Computed values

| compound | system | method | remark | core-level Zr 3d5/2 binding-energy shift (relative to the substrate's own line) [eV] |
|---|---|---|---|---|
| bare monoclinic ZrO2(-111) | surface Zr atom (bonded to 5 O, and to O of the adsorbate; 1.0 Å below the adsorbate-free surface's top heavy atom) beside reacted tBuOH (split into C4H9O (on Zr) and H (on O)), coverage 0.75 per nm² | PBEsol ΔSCF on r²SCAN+rVV10 geometries | its lab check passed, but had no case like this; other products may be lower; less sure for a transition metal in a compound | -0.14 |